Calculated properties

Formula, Symmetry, System, Functional, Remark, Highest Γ-point phonon frequency [1/cm]
SrPdP, P6_3/mmc, -, optB88-vdW, without LO-TO splitting, 292
Mg3Ga, Pm-3m, -, WC, without LO-TO splitting, 280
Ga5P2AsSb2, R3m, -, PET-MAD-S 1.6 (machine-learned potential), without LO-TO splitting, 366
Au3NbTe4, P-43m, -3% biaxial strain in the (110) plane, r2SCAN, without LO-TO splitting, 230
TiIrBi, F-43m, -, WC, without LO-TO splitting, 200
YGaH6, R-3m, (0001) in-plane biaxial strain of +1%, r2SCAN, without LO-TO splitting, 1631
PbCd2SSe2, P3m1, -, LDA, without LO-TO splitting, 217
Cd2HgZnSe4, Cm, (001) in-plane biaxial strain of +1.6%, r2SCAN, without LO-TO splitting, 199
RuIr2Cu, P4/mmm, -, PBEsol, without LO-TO splitting, 243
Mo3Ru, Immm, -, PBEsol, without LO-TO splitting, 244
ZrTiSi, Fmmm, -, PET-OMat-S (machine-learned potential), without LO-TO splitting, 365
NbCu2, I4/mmm, lattice parameters set to NbPt2 values, HSE06, without LO-TO splitting, 190
Ag2ZnSiO4, I-4, -, PBEsol, without LO-TO splitting, 859
HfVTi2N4, Cmmm, -, PET-OMAD-S (machine-learned potential), without LO-TO splitting, 634
HgCdS2, Cm, lattice parameters set to HgZnS2 values, PET-OMat-S (machine-learned potential), without LO-TO splitting, 340
ZrTiSnTe6, P3m1, -, r2SCAN+D3(BJ), without LO-TO splitting, 241